Within DFT-r2SCAN, Y3Ir2Ga7 (space group Cmmm) is found to have an absorptive part of the interband relative permittivity at 3 eV of 8.2 and an absorptive part of the interband relative permittivity at 5 eV of 9.5.
Within r2SCAN+rVV10, Au4Sb2Te3 (space group C2/m, No. 12) is found to have an absorptive part of the interband relative permittivity at 0.5 eV of 179, an absorptive part of the interband relative permittivity at 0.75 eV of 113, an absorptive part of the interband relative permittivity at 1 eV of 74, an absorptive part of the interband relative permittivity at 1.25 eV of 53, an absorptive part of the interband relative permittivity at 1.5 eV of 40 and an absorptive part of the interband relative permittivity at 2 eV of 21.
V3Pd2 (space group I4/mmm, No. 139) was studied in DFT-r2SCAN, where its absorptive part of the interband relative permittivity at 3 eV equals 19 and its absorptive part of the interband relative permittivity at 5 eV equals 9.6.
Within r2SCAN+rVV10, SrCa2Zn2Si2 (space group R-3m, No. 166) is found to have an absorptive part of the interband relative permittivity at 3 eV of 8.7 and an absorptive part of the interband relative permittivity at 5 eV of 6.3.
Within DFT-r2SCAN, BaCa2Mg3 (space group P4/mmm, No. 123) is found to have an absorptive part of the interband relative permittivity at 0.5 eV of 67, an absorptive part of the interband relative permittivity at 0.75 eV of 26, an absorptive part of the interband relative permittivity at 1 eV of 13, an absorptive part of the interband relative permittivity at 1.25 eV of 12, an absorptive part of the interband relative permittivity at 1.5 eV of 11 and an absorptive part of the interband relative permittivity at 2 eV of 12.
Within DFT-r2SCAN, Y4Ni3Au (space group Pmm2, No. 25) is found to have an absorptive part of the interband relative permittivity at 0.5 eV of 50, an absorptive part of the interband relative permittivity at 0.75 eV of 44, an absorptive part of the interband relative permittivity at 1 eV of 33, an absorptive part of the interband relative permittivity at 1.25 eV of 30, an absorptive part of the interband relative permittivity at 1.5 eV of 24 and an absorptive part of the interband relative permittivity at 2 eV of 18.
Within DFT-r2SCAN, Mg3Ag4 (space group I4/mmm) is found to have an absorptive part of the interband relative permittivity at 0.5 eV of 52, an absorptive part of the interband relative permittivity at 0.75 eV of 29, an absorptive part of the interband relative permittivity at 1 eV of 22, an absorptive part of the interband relative permittivity at 1.25 eV of 13, an absorptive part of the interband relative permittivity at 1.5 eV of 7.9 and an absorptive part of the interband relative permittivity at 2 eV of 4.2.
Within DFT-r2SCAN, La2Pt4AgAl3 (space group P-4m2) is found to have an absorptive part of the interband relative permittivity at 3 eV of 11 and an absorptive part of the interband relative permittivity at 5 eV of 7.4.
Within DFT-r2SCAN, AgTi4S8 (space group F-43m, No. 216) is found to have an absorptive part of the interband relative permittivity at 3 eV of 5.8 and an absorptive part of the interband relative permittivity at 5 eV of 9.1.
Within DFT-r2SCAN, Fe2Si (space group Cmcm) is found to have an absorptive part of the interband relative permittivity at 0.5 eV of 54, an absorptive part of the interband relative permittivity at 0.75 eV of 31, an absorptive part of the interband relative permittivity at 1 eV of 25, an absorptive part of the interband relative permittivity at 1.25 eV of 22, an absorptive part of the interband relative permittivity at 1.5 eV of 20 and an absorptive part of the interband relative permittivity at 2 eV of 16.
Sr2CaPd6PtB2 (space group R-3m, No. 166) was studied in DFT-r2SCAN, where its absorptive part of the interband relative permittivity at 3 eV equals 8.5 and its absorptive part of the interband relative permittivity at 5 eV equals 5.7.
Within DFT-r2SCAN, V3MoFe2 (space group P4/mmm) is found to have an absorptive part of the interband relative permittivity at 0.5 eV of 53, an absorptive part of the interband relative permittivity at 0.75 eV of 39, an absorptive part of the interband relative permittivity at 1 eV of 39, an absorptive part of the interband relative permittivity at 1.25 eV of 33, an absorptive part of the interband relative permittivity at 1.5 eV of 27 and an absorptive part of the interband relative permittivity at 2 eV of 28.